Calculated properties

BaAgScTe3 in Pnma, no. 62, temperature: 600, bands: hse06, carriers: electrons, doping: 19 | AMSET without the carriers' screening of phonons (r2SCAN's bands fitted to HSE06's, with spin-orbit coupling) | thermoelectric power from AMSET for 10¹⁹ electrons/cm³ at 600 K -358 μV K⁻¹ | maximum n-type power factor at 600 K (AMSET) 4.2 μW/(cm K²) | n-type PF_max at 600 K (AMSET, best axis) 12.2 μW/(cm K²) | best-to-worst-axis S²σ ratio at 600 K from AMSET, at the electron concentration that maximizes the best-axis S²σ 54.6 | zT_max (n-type, 600 K, assumed κ_lat) 0.22
AuGaTe2 in Ibam, no. 72, temperature: 600, bands: hse06, carriers: electrons, doping: 19 | AMSET without the carriers' screening of phonons (r2SCAN's bands fitted to HSE06's, with spin-orbit coupling) | thermoelectric power from AMSET for 10¹⁹ electrons/cm³ at 600 K -207 μV K⁻¹ | maximum n-type power factor at 600 K (AMSET) 13.4 μW/(cm K²) | n-type PF_max at 600 K (AMSET, best axis) 15.6 μW/(cm K²) | best-to-worst-axis S²σ ratio at 600 K from AMSET, at the electron concentration that maximizes the best-axis S²σ 1.7 | zT_max (n-type, 600 K, assumed κ_lat) 0.56
Cu3Sn2Ge3P6 in I-43m, no. 217, temperature: 600, bands: hse06, carriers: electrons, doping: 19 | AMSET without the carriers' screening of phonons (r2SCAN's bands fitted to HSE06's, with spin-orbit coupling) | thermoelectric power from AMSET for 10¹⁹ electrons/cm³ at 600 K -413 μV K⁻¹ | maximum n-type power factor at 600 K (AMSET) 137.1 μW/(cm K²) | n-type PF_max at 600 K (AMSET, best axis) 137.1 μW/(cm K²) | best-to-worst-axis S²σ ratio at 600 K from AMSET, at the electron concentration that maximizes the best-axis S²σ 1.0 | zT_max (n-type, 600 K, assumed κ_lat) 2.86
sulvanite-type Cu3TaTe4, temperature: 600, carriers: electrons, doping: 19 | AMSET, without screening, in r2SCAN with spin-orbit coupling | thermoelectric power from AMSET for 10¹⁹ electrons/cm³ at 600 K -513 μV K⁻¹
Li6SrBi2Te in R3m, no. 160, temperature: 600, bands: hse06, carriers: electrons, doping: 19 | AMSET without the carriers' screening of phonons (r2SCAN's bands fitted to HSE06's, with spin-orbit coupling) | thermoelectric power from AMSET for 10¹⁹ electrons/cm³ at 600 K -449 μV K⁻¹ | maximum n-type power factor at 600 K (AMSET) 18.2 μW/(cm K²) | n-type PF_max at 600 K (AMSET, best axis) 26.2 μW/(cm K²) | best-to-worst-axis S²σ ratio at 600 K from AMSET, at the electron concentration that maximizes the best-axis S²σ 12.3 | zT_max (n-type, 600 K, assumed κ_lat) 0.69
Sr3As4 in Fdd2, no. 43, temperature: 600, bands: hse06, carriers: electrons, doping: 19 | AMSET without the carriers' screening of phonons (r2SCAN's bands fitted to HSE06's, with spin-orbit coupling) | thermoelectric power from AMSET for 10¹⁹ electrons/cm³ at 600 K -369 μV K⁻¹ | maximum n-type power factor at 600 K (AMSET) 12.1 μW/(cm K²) | n-type PF_max at 600 K (AMSET, best axis) 13.7 μW/(cm K²) | best-to-worst-axis S²σ ratio at 600 K from AMSET, at the electron concentration that maximizes the best-axis S²σ 1.4 | zT_max (n-type, 600 K, assumed κ_lat) 0.47
Ge2As2Se in Cmc21, no. 36, temperature: 600, bands: hse06, carriers: electrons, doping: 19 | AMSET without the carriers' screening of phonons (r2SCAN's bands fitted to HSE06's, with spin-orbit coupling) | thermoelectric power from AMSET for 10¹⁹ electrons/cm³ at 600 K -402 μV K⁻¹ | maximum n-type power factor at 600 K (AMSET) 60.6 μW/(cm K²) | n-type PF_max at 600 K (AMSET, best axis) 103.5 μW/(cm K²) | best-to-worst-axis S²σ ratio at 600 K from AMSET, at the electron concentration that maximizes the best-axis S²σ 2.8 | zT_max (n-type, 600 K, assumed κ_lat) 1.53
ordered SnTe0.5Se0.5 in Pmc21, no. 26, temperature: 600, bands: hse06, carriers: electrons, doping: 19 | AMSET without the carriers' screening of phonons (r2SCAN's bands fitted to HSE06's, with spin-orbit coupling) | thermoelectric power from AMSET for 10¹⁹ electrons/cm³ at 600 K -354 μV K⁻¹ | maximum n-type power factor at 600 K (AMSET) 33.5 μW/(cm K²) | n-type PF_max at 600 K (AMSET, best axis) 66.4 μW/(cm K²) | best-to-worst-axis S²σ ratio at 600 K from AMSET, at the electron concentration that maximizes the best-axis S²σ 5.0 | zT_max (n-type, 600 K, assumed κ_lat) 0.98
Tl2SrPbSi2Te6 in P-31c, no. 163, temperature: 600, bands: hse06, carriers: electrons, doping: 19 | AMSET without the carriers' screening of phonons (r2SCAN's bands fitted to HSE06's, with spin-orbit coupling) | thermoelectric power from AMSET for 10¹⁹ electrons/cm³ at 600 K -290 μV K⁻¹ | maximum n-type power factor at 600 K (AMSET) 5.4 μW/(cm K²) | n-type PF_max at 600 K (AMSET, best axis) 5.7 μW/(cm K²) | best-to-worst-axis S²σ ratio at 600 K from AMSET, at the electron concentration that maximizes the best-axis S²σ 1.1 | zT_max (n-type, 600 K, assumed κ_lat) 0.28
NaBiSe2 in Fd-3m, no. 227, temperature: 600, bands: hse06, carriers: electrons, doping: 19 | AMSET without the carriers' screening of phonons (r2SCAN's bands fitted to HSE06's, with spin-orbit coupling) | thermoelectric power from AMSET for 10¹⁹ electrons/cm³ at 600 K -416 μV K⁻¹ | maximum n-type power factor at 600 K (AMSET) 9.3 μW/(cm K²) | n-type PF_max at 600 K (AMSET, best axis) 9.3 μW/(cm K²) | best-to-worst-axis S²σ ratio at 600 K from AMSET, at the electron concentration that maximizes the best-axis S²σ 1.0 | zT_max (n-type, 600 K, assumed κ_lat) 0.41
ordered NaInBiSb2.5As0.5 in Pm, no. 6 | AMSET without the carriers' screening of phonons (r2SCAN's bands fitted to HSE06's, with spin-orbit coupling) | thermoelectric power from AMSET for 10¹⁹ electrons/cm³ at 600 K -208 μV K⁻¹ | inverse electron lifetime due to polar phonons in the impurity-free crystal at 600 K 71.8 per ps
Na2AuP in Cmcm, no. 63, temperature: 600, bands: hse06, carriers: electrons, doping: 19 | AMSET without the carriers' screening of phonons (r2SCAN's bands fitted to HSE06's, with spin-orbit coupling) | thermoelectric power from AMSET for 10¹⁹ electrons/cm³ at 600 K -277 μV K⁻¹ | maximum n-type power factor at 600 K (AMSET) 13.4 μW/(cm K²) | n-type PF_max at 600 K (AMSET, best axis) 31.5 μW/(cm K²) | best-to-worst-axis S²σ ratio at 600 K from AMSET, at the electron concentration that maximizes the best-axis S²σ 8.6 | zT_max (n-type, 600 K, assumed κ_lat) 0.53